DFT results

With GGA-PBEsol, we obtain for Al2TaNbS8 (space group C2, #5) ((001) in-plane biaxial strain of -3%) a lattice constant a of 7.476 Å, a lattice constant b of 9.638 Å, a lattice constant c of 7.909 Å, a density of 3.405 g/cm³, a mean distance to the nearest neighbour of 2.261 Å and a shortest distance from Nb to its first shell of neighbours of 2.271 Å.